First-principles data

Q: What does r²SCAN give for MgPt2Sn3 [No. 224]?
A: The volume is 21 Å³ per atom.

Task: estimate the the study of a defect (r2SCAN+rVV10, against HSE06's band edges) result for an interstitial H atom in AgAlTe4Zn2 [No. 121].
Answer: mid-gap defect formation energy in the most favourable chemical-potential limit 1.85 eV and ΔE_form(H_i, q = +1) at the VBM 1.10 eV

Q: What does r²SCAN give for Ba3Nb2O9V [No. 164]?
A: The maximum on-site magnetic moment is 1.80 μB, the saturation magnetization is 0.00 T and the E(lowest non-FM order) − E(FM) is -97 meV per magnetic atom.

Q: What does HSE give for FeO10TaTi3 [No. 74]?
A: The volume is 12 Å³ per atom.

Q: What does r2SCAN+U give for CuGa3O6 [Cm]?
A: The G-modulus is 77 GPa and the E is 201 GPa.

Task: estimate the r²SCAN result for Co3Nb20Pt6Si [No. 6].
Answer: volume 16 Å³ per atom

Task: estimate the the study of doping limits (r2SCAN, against HSE06's band edges) result for keutschite (AgAsCu2S4).
Answer: CBM energy minus n-type Fermi-level pinning energy 0.57 eV and p-type pinning energy relative to the VBM -0.79 eV

Q: What does HSE give for Cs4Ge4O15Ta2 [No. 166]?
A: The theoretical band gap Eg is 4.8 eV.

Q: What does r2SCAN+U give for Fe4Mn3O16Zn4 [No. 8]?
A: The G-modulus is 66 GPa and the E is 176 GPa.

Q: What does r²SCAN give for C40 Al2W (spin polarization neglected)?
A: The volume is 15 Å³ per atom.

Task: estimate the r2SCAN+rVV10 result for α-sodium hydroxide [No. 63].
Answer: net magnetic moment μ 0.0 μ_B/atom

Task: estimate the r²SCAN result for AlPt8(301) [No. 139].
Answer: γ_surf 1.7 J m-2

Task: estimate the r²SCAN result for silver nickelate (AgNiO2) [No. 12].
Answer: E_form -0.8 eV atom⁻¹

Task: estimate the r2SCAN+rVV10, with faces that a learned potential relaxed and DFT didn't result for Cu3PSe4 [P-43m].
Answer: 5 nm particle formation energy from slabs optimized with a machine learning potential rather than DFT -0.093 eV atom⁻¹

Q: What does GGA-PBEsol give for LaAgPd5ThS8 [Pmm2]?
A: The net magnetic moment μ is 0.0 μ_B/atom.

Task: estimate the r2SCANh result for In8V7O28(PO4) [Cmm2].
Answer: net magnetic moment μ 0.0 μ_B/atom

Task: estimate the RPBE result for Ag2Hf6Hg4N3(001) [No. 12] (slab: large).
Answer: RPBE-calculated oxygen adsorption energy ΔE_O* 1.69 eV

Q: What does RPA, on RPBE's structures give for AuIrMn2(001) [No. 129] (sites: 1)?
A: The E_ads(H) from the RPA is 0.16 eV, the E_ads(O) from the RPA is 2.28 eV and the RPA adsorption energy difference ΔE_H* − ΔE_O* is -2.12 eV.

Task: estimate the r2SCAN+rVV10 result for MgAl2Se4 [R-3m].
Answer: G-modulus 20 GPa and E 51 GPa

Q: What does HSEsol give for Al11Ga4Li5N10O10 [No. 26]?
A: The theoretical band gap Eg is 5.0 eV.

Task: estimate the r²SCAN result for AgO6Sb2 [No. 15].
Answer: E_form -1.2 eV atom⁻¹

Task: estimate the r²SCAN result for CsSc2SnTe2 [No. 164].
Answer: net magnetic moment μ 0.0 μ_B/atom

Task: estimate the r2SCAN+rVV10 result for B3Cl3S3(20-21) [No. 176].
Answer: γ_surf 0.1 J m-2

Q: What does r²SCAN give for the (01-11) surface of TaWCN [P3m1]?
A: The γ_surf is 3.4 J m-2.